Simulation summary

the tribromofluoromethane (2 1 0) surface (Pnma, no. 62) was studied in r2SCAN+rVV10, where its γ_surf equals 0.10 J/m^2.
the tricesium monoxide (10-10) surface (P63/mcm, no. 193) was studied in r2SCAN+rVV10, where its γ_surf equals 0.08 J/m^2.
Within PBEsol, the (331) surface of NiZnSb (F-43m) (no spin) is found to have a γ_surf of 1.10 J/m^2.
Within r2SCAN+rVV10, the GaAuTeSe (0 2 1) surface (Cc, no. 9) (remark: may be polar) is found to have a γ_surf of 0.47 J/m^2.